First-principles data

Task: estimate the r²SCAN on HSE06 geometries result for the (N(O) + Si(Al)) complex in α-aluminum(III) oxide (charge -1, spin 1/2, about C1 symmetry, nucleus: N with 1 Si at 1.68 Å and 3 Al at 1.85 to 1.96 Å, part of the defect, 1.68 Å from the atom with the most spin) (remark: this charge is never the stable one).
Answer: quadrupole coupling eQVzz/h of ¹⁴N 1.01 MHz and net spin on the atom (in its Voronoi cell) 0.040 electrons